Crystal, Space group, Case, Functional, Remark, Result
Zn5Ag4Pd, "P4/mmm, #123", "(1 0 1) facet, 6.0 Å thick", DFT (LDA), -, work function Φ 3.92 eV
Cu3Au13, "Amm2, #38", "neutral vacant Cu site (next to 10 Au and 2 Cu), supercell size: 32 atoms", r2SCAN+SOC, -, DOS near E_F (about ±0.4 eV) 0.284 states/eV per atom
Pt2PdNi6, P42/mnm, -, DFT-PBEsol, -, lowest zone-center optical phonon frequency (negative if imaginary) 64.56 cm-1
Mn2SrF6, "P-31m, #162", "(10-11) facet, 3.5 Å thick", DFT-r2SCAN, -, ionisation energy 5.00 eV
Sc6Rh5Ge, Immm, "(001) surface, 6.8 Å film", HSE03, doubtful, DOS near E_F (about ±0.2 eV) 0.360 states/eV per atom
CsLiCdO2, P-1, -, SevenNet-l3i5 (machine-learned potential), -, VRH shear modulus G 16.65 GPa; aggregate Young's modulus Y (VRH) 43.74 GPa; Poisson's ratio from the Hill-averaged bulk and shear moduli 0.313; longitudinal wave speed c_L in a polycrystal 3.458 km s⁻¹; isotropic aggregate V_S 1.804 km s⁻¹; Debye temperature from elastic constants 227.4 K
PdPt4Co, "P4/mmm, #123", "(1 1 0) facet, 3.8 Å thick", DFT-r2SCAN, -, DOS near E_F (about ±0.2 eV) 1.273 states/eV per atom; spin polarisation near the Fermi level -23.27 %; largest on-site spin moment 2.310 μ_B
InGaS2, Cm, -, rev-vdW-DF2, doubtful: it relaxed to a cell whose proportions differ from the given one's by over 8%, ΔE_f -0.63 eV/atom
NiRh5Ir4, "P4/mmm, #123", -, DFT-HSE06, -, DOS near E_F (about ±0.2 eV) 0.763 states/eV per atom; spin polarisation near the Fermi level -4.65 %; largest on-site spin moment 1.197 μ_B
Cu6Pt2Mn, "C2/m, #12", -, DFT-PBEsol, not the ground state, DOS near E_F (about ±0.2 eV) 0.376 states/eV per atom; spin polarisation near the Fermi level -4.75 %; largest on-site spin moment 3.471 μ_B
In3Au4Pd2, "C2/c, #15", "(0 0 1) facet, 7.6 Å thick", DFT-r2SCAN, -, DOS near E_F (about ±0.2 eV) 0.346 states/eV per atom
CoTeBr, "C2/m, #12", "nanosheet, 1L", N12-SX, -, ionisation energy 5.73 eV